Computed values

intermetallic MnCo (P4/mmm); SCAN (remark: doubtful: it includes the strain energy of another functional's geometry); ΔE_mix vs. Fm-3m Mn and Fm-3m Co: 90.84 meV per atom
TiHfCN (P4/mmm), (110) surface, 8.9 Å film; GGA-PBE; DOS near E_F (about ±0.2 eV): 0.243 states/eV per atom